Computed values

Q: What does HSE06 on r²SCAN geometries give for an O atom (neighbours Ga at 1.83 Å (which has 4 O), In at 2.18 Å (6 O), In at 2.21 Å (6 O); 3.71 Å from the defect) at an O vacancy with one H 2.3 Å away (charge -1; as H on metal; the missing O was bonded to 1 In and 2 Ga; the metals nearest to the vacant site are Ga at 1.5 Å, Zn at 1.6 Å, Zn at 2.3 Å, Ga at 2.5 Å and Ga at 3.0 Å) in amorphous InGaZnO$_4$ (remark: such values missed their lab check; a learned potential made the glass; metals trap two of the electrons, and in HSE06 such forms are almost never as stable as charge +1)?
A: The ¹⁷O QCC (C_Q) is 5.05 MHz and the EFG tensor asymmetry is 0.42.